Crystal, System, Method, Remark, Result
"AbbA/CaB-stacked SnSSe over GaSe (Se, Sn and S planes from the bottom up)", "sites lettered from the bottom, anions in capitals, strained to a common lattice", optB86b-vdW, not checked against measurements, valence band maximum relative to the vacuum above -6.211 eV; conduction band minimum relative to the vacuum above -5.639 eV
vertically stacked bilayer of PtSSe over PtSe2 (PtSSe ordered S-Pt-Se from below) in AbC AbC stacking, "sites lettered from the bottom, anions in capitals, strained to a common lattice", HSE06 on r²SCAN+rVV10 geometries, not checked against measurements, valence band maximum relative to the vacuum above (at 0.21 of the way from Γ to K) -5.086 eV; share of the valence band maximum on layer 1 from the bottom 62 %; share of the valence band maximum on layer 2 from the bottom 38 %; conduction band minimum relative to the vacuum above (at 0.52 of the way from Γ to M) -4.046 eV; share of the conduction band minimum on layer 1 from the bottom 27 %; share of the conduction band minimum on layer 2 from the bottom 73 %
a bilayer of BiTeBr (Te-Bi-Br from the bottom) on BiTeBr (Br-Bi-Te from the bottom) in AcB AcB stacking, "sites lettered from the bottom, anions in capitals", rev-vdW-DF2, not checked against measurements, valence band maximum relative to the vacuum above -6.201 eV; conduction band minimum relative to the vacuum above -5.090 eV
"α-In2Se3-type single layer of GaInSeTe2 whose five atomic planes run Te, Ga, Se, In, Te from the bottom up", "relaxed from a polar start, fourfold metal below and sixfold above", LDA, not checked against measurements, valence band maximum relative to the vacuum above -5.442 eV; conduction band minimum relative to the vacuum above -5.072 eV
"two-layer ZrSSe on HfSe2 heterostructure in the AbC AcB stacking, with S-Zr-Se sequence from the bottom in the top layer", "sites lettered from the bottom, anions in capitals, strained to a common lattice", rev-vdW-DF2, not checked against measurements, valence band maximum relative to the vacuum above -5.656 eV; conduction band minimum relative to the vacuum above -5.379 eV
180°-rotated stack of CdI2-type monolayer ZnCl2 on monolayer PtS2 with AbC BaC registry, "sites lettered from the bottom, anions in capitals, strained to a common lattice", rev-vdW-DF2, not checked against measurements, valence band maximum relative to the vacuum above -6.404 eV; conduction band minimum relative to the vacuum above -4.667 eV
parallel-stacked bilayer WSi2N4 (AbBcBbA BcCaCcB), "under a vertical pressure of 8 GPa, sites lettered from the bottom, anions in capitals", r²SCAN+rVV10, not checked against measurements, valence band maximum relative to the vacuum above (at Γ) -4.672 eV; share of the valence band maximum on layer 1 from the bottom 97 %; share of the valence band maximum on layer 2 from the bottom 3 %; conduction band minimum relative to the vacuum above (at K) -2.892 eV; share of the conduction band minimum on layer 1 from the bottom 0.00 %; share of the conduction band minimum on layer 2 from the bottom 100 %
4-layer GaS with AbbA CaaC AbbA BaaB stacking, "sites lettered from the bottom, anions in capitals", rev-vdW-DF2, not checked against measurements, valence band maximum relative to the vacuum above -5.929 eV; conduction band minimum relative to the vacuum above -4.176 eV
α-In2Se3-type Ga2S2Se monolayer ordered S-Ga-S-Ga-Se upward, "the polar form is the one with its fourfold metal below, in the reversed form with its fourfold metal above, on the polar form's lattice", PBEsol with spin-orbit coupling, not checked against measurements, valence band maximum relative to the vacuum above (at 0.32 of the way from Γ to M) -5.247 eV; conduction band minimum relative to the vacuum above (at 0.92 of the way from Γ to M) -3.378 eV
MoS2 multilayer of 6 layers in the AbA BcB AbA CaC BcB CaC stacking order, "sites lettered from the bottom, anions in capitals", r²SCAN+rVV10, not checked against measurements, valence band maximum relative to the vacuum above (at Γ) -5.448 eV; share of the valence band maximum on layer 1 from the bottom 9 %; share of the valence band maximum on layer 2 from the bottom 39 %; share of the valence band maximum on layer 3 from the bottom 35 %; share of the valence band maximum on layer 4 from the bottom 14 %; share of the valence band maximum on layer 5 from the bottom 3 %
"α-In2Se3-type single layer of AlInS2Se whose five atomic planes run S, Al, Se, In, S from the bottom up", "the polar form is the one with its fourfold metal below, in the reversed form with its fourfold metal above, on the polar form's lattice", LDA, not checked against measurements, valence band maximum relative to the vacuum above -5.620 eV; conduction band minimum relative to the vacuum above -4.244 eV
monolayer PtSe2 on a polar monolayer of CuGaP2Se6, "√3×√3 on 1×1 cells, rotated by 30°, the polar layer strained to fit, the polar layer's dipole towards PtSe2, which lies on its side with the Cu", rev-vdW-DF2 with spin-orbit coupling, not checked against measurements, valence band maximum relative to the vacuum above (at 0.67 of the way from Γ to M in the supercell's folded zone) -5.560 eV; share of the valence band maximum on layer 1 from the bottom 34 %; share of the valence band maximum on layer 2 from the bottom 66 %; conduction band minimum relative to the vacuum above (at Γ in the supercell's folded zone) -4.684 eV; share of the conduction band minimum on layer 1 from the bottom 74 %; share of the conduction band minimum on layer 2 from the bottom 26 %
monolayer boron phosphide on a polar monolayer of α-In2Se3-type Ga2S3, "2×2 on √3×√3 cells, rotated by 30°, the polar layer strained to fit, the polar layer's dipole away from boron phosphide, which lies on its sixfold side", rev-vdW-DF2 with spin-orbit coupling, "not checked against measurements; rough, as the gap is nearly or fully closed", valence band maximum relative to the vacuum above (at K in the supercell's folded zone) -5.354 eV; share of the valence band maximum on layer 1 from the bottom 11 %; share of the valence band maximum on layer 2 from the bottom 89 %; conduction band minimum relative to the vacuum above (at Γ in the supercell's folded zone) -5.335 eV; share of the conduction band minimum on layer 1 from the bottom 100 %; share of the conduction band minimum on layer 2 from the bottom 0.00 %
a bilayer of GaSe-type GaInS2 (S-Ga-In-S from the bottom) on GaSe in AbbA BaaB stacking, "sites lettered from the bottom, anions in capitals, strained to a common lattice", optB86b-vdW, not checked against measurements, valence band maximum relative to the vacuum above -6.189 eV; conduction band minimum relative to the vacuum above -4.857 eV
"two-layer ZrSSe on PtSe2 heterostructure in the AbC BaC stacking, with Se-Zr-S sequence from the bottom in the top layer", "sites lettered from the bottom, anions in capitals, strained to a common lattice", r²SCAN+rVV10, not checked against measurements, valence band maximum relative to the vacuum above (at 0.21 of the way from Γ to K) -5.868 eV; share of the valence band maximum on layer 1 from the bottom 81 %; share of the valence band maximum on layer 2 from the bottom 19 %; conduction band minimum relative to the vacuum above (at M) -5.187 eV; share of the conduction band minimum on layer 1 from the bottom 1 %; share of the conduction band minimum on layer 2 from the bottom 99 %
"two-layer PtSSe on PtS2 heterostructure in the AbC AcB stacking, with S-Pt-Se sequence from the bottom in the top layer", "sites lettered from the bottom, anions in capitals, strained to a common lattice", r²SCAN+rVV10, not checked against measurements, valence band maximum relative to the vacuum above (at 0.25 of the way from Γ to K) -5.301 eV; share of the valence band maximum on layer 1 from the bottom 47 %; share of the valence band maximum on layer 2 from the bottom 53 %; conduction band minimum relative to the vacuum above (at 0.75 of the way from Γ to K) -4.213 eV; share of the conduction band minimum on layer 1 from the bottom 12 %; share of the conduction band minimum on layer 2 from the bottom 88 %